Calculated properties

| Formula | Space group | System | Functional | Remark | Result |
|---|---|---|---|---|---|
| BaSrHgBi2 | Ima2 | - | DFT-PBEsol | - | mass per unit volume 7.631 g cm⁻³; mean nearest-neighbor separation 3.128 Å; lattice parameter a 7.162 Å; b lattice parameter 14.18 Å; lattice constant c 7.228 Å; mean Ba–neighbor distance (8 nearest neighbors) 3.549 Å |
| ordered TiGe$_{0.5}$Si$_{1.5}$(100) | C2 | 4.2 Å slab | vdW-DF-cx | - | electron work function 4.36 eV |
| ordered Hf$_{0.5}$Ti$_{0.5}$N(110) | P4/mmm | 11.1 Å slab | DFT-PBEsol | - | mean density of states in a window of roughly ±0.2 eV centred on E$_{F}$ 0.404 states/eV per atom |
| CoNi$_{2}$Si$_{6}$(100) | Immm | 5.6 Å slab | DFT (r2SCAN) | - | computed bandgap energy 0.00 eV |
| CoZn | P63/mmc | - | PET-OMat-S (machine-learned potential) | without LO-TO splitting | highest phonon wavenumber at q = 0 (without LO–TO splitting) 267 1/cm |
| PbI$_{2}$ | - | Tl$_\text{Pb}$ in a sheet, 1 in every 12 substituted | DFT (r2SCAN) | - | net spin magnetisation per cell 1 Bohr magnetons; largest local magnetic moment (spin contribution) 0.233 Bohr magnetons |
| HfOs | Pm-3m | (110) surface, 6.8 Å film | DFT-PBEsol | - | surface energy 2.90 J/m^2 |
| GeI$_{2}$ | - | V$_\text{I}^{0}$ in a sheet, simulation box of 36 atoms | HSEsol | - | ionisation energy 5.05 eV |
| LaBi$_{2}$(110) | Cmce | 9.2 Å slab | DFT (r2SCAN) | doubtful: it includes the strain energy of another functional's geometry | surface energy 0.79 J/m^2 |
| Cs2MgCdBr6 | P-3m1 | - | DFT (LDA) | - | computed bandgap energy 3.04 eV |
| TiIrO$_{4}$(100) | Cmmm | 9.5 Å slab | MACE-MPA-0 (machine-learned potential) | - | surface energy 1.06 J/m^2 |
| Ta$_{2}$Nb$_{4}$CN$_{2}$ | C2 | - | SevenNet-0 (machine-learned potential) | - | Voigt–Reuss–Hill shear modulus 73.26 GPa; VRH Young's modulus 201.7 GPa; Voigt-Reuss-Hill Poisson ratio ν$_{VRH}$ 0.376 |
| marcasite-type CuSe$_{2}$(110) | - | 7.9 Å slab | DFT (r2SCAN) | - | mean density of states in a window of roughly ±0.2 eV centred on E$_{F}$ 0.488 states/eV per atom |
| 4H-ZnS | P63mc | Cl substituting for S (site 2 of 2), under +2.4% of biaxial strain in the (0001) plane, 25% Cl | DFT (LDA) | doubtful | net spin magnetisation per cell 0.000 Bohr magnetons; largest local magnetic moment (spin contribution) 0.000 Bohr magnetons |
| Hg3AsSe4I | P63mc | sheet, 2 layers | DFT (LDA) | doubtful | ionisation energy 5.55 eV |
| CoNiSi$_{4}$(101) | P4/mmm | 6.2 Å slab | DFT-PBEsol | - | surface energy 1.50 J/m^2 |